DFT results

With r2SCAN meta-GGA, we obtain for MgCo₆Si₄Ge₂ [P3m1, trigonal] (remark: doubtful: the cell and its end members may not have kept one structure) a ΔE_mix vs. P6/mmm MgCo₆Ge₆ and P6/mmm MgCo₆Si₆ of 0.668 meV per atom.